{"formula": "As3 B5 S3", "sg": "Cc", "xc": "r²SCAN+rVV10", "calculated band gap [eV]": 1.53}
{"formula": "alpha-Y2Si2O7", "xc": "r²SCAN+rVV10", "particle elongation (Gibbs–Wulff construction)": 1.44, "flatness of the Wulff construction": 1.04, "fraction of the Wulff shape covered by the predominant {hkl} family [%]": 32, "Wulff-averaged surface energy [J m⁻²]": 1.35, "formation energy of a 5-nanometer particle [eV/atom]": -3.419, "sphericity of the Wulff shape": 0.88}
{"formula": "Hg6 Se8 Si1", "sg": "P-42m", "xc": "r²SCAN+rVV10", "B_0 [GPa]": 43}
{"formula": "(102)-oriented Fe3 Mn1 N4 surface", "sg": "P-4m2", "xc": "DFT-r2SCAN", "γ_surf [J m⁻²]": 1.42}
{"formula": "(100)-oriented Ca1 Nd3 O12 Ru4 surface", "sg": "Pm", "xc": "DFT-r2SCAN", "γ_surf [J m⁻²]": 1.45}
{"formula": "Ba2CdAs2", "sg": "Cmc21", "xc": "DFT-r2SCAN", "ε_∞ (r2SCAN)": 9.43}
{"formula": "(102)-oriented Al1 As4 Ga1 Li2 Zn2 surface", "sg": "I-42m", "xc": "DFT-r2SCAN", "γ_surf [J m⁻²]": 0.61}
{"formula": "Hf5 N4 Te4", "sg": "P2/m", "xc": "DFT-PBEsol", "net spin moment [μB per atom]": 0.00}
{"formula": "(11-22)-oriented Al1 F1 S1 surface", "sg": "P-6m2", "xc": "DFT-r2SCAN", "γ_surf [J m⁻²]": 0.18}
{"formula": "(10-12)-oriented hexagonal MgB2 surface", "xc": "DFT-PBEsol", "workfunction [eV]": 3.56}
{"formula": "Fe1 Ni3 Pd2", "sg": "C2/m", "xc": "DFT-r2SCAN", "enthalpy of formation [eV/atom]": -0.01}
{"formula": "calcite-type CrBO3", "xc": "DFT-HSE06", "enthalpy of formation [eV/atom]": -2.45}